Crystal; Symmetry; Case; Functional; Result
Li2HgSiSe3Te; Cm; -; HSE06 hybrid DFT; hole mass (harmonic mean over directions) 0.934 m_e
Fe2Co3Sn; P-3m1; -; DFT (PBEsol); "elastic constant C13 113.2 GPa; elastic constant C33 298.6 GPa; elastic constant C44 60.51 GPa; largest spin moment on one atom 2.844 μB; Poisson's ratio (Hill average) 0.331; longitudinal speed of sound in a polycrystal 5.474 km/s"
VPd7; I4/mmm; +2% uniaxial strain along [110]; r2SCAN meta-GGA; "density of states within about 0.2 eV of the Fermi level 0.855 states/eV per atom; energy relative to the unstrained cell 3.400 meV/atom; uniaxial stress, positive in tension 3.623 GPa"
Ca2AuGa; Fm-3m; -; HSE06 hybrid DFT; "density of states within about 0.2 eV of the Fermi level 0.468 states/eV per atom; mean Fermi velocity 9.653 10⁵ m/s; shear modulus (Hill average) 22.82 GPa; Young's modulus (Hill average) 58.45 GPa; elastic constant C11 59.48 GPa; elastic constant C12 36.82 GPa"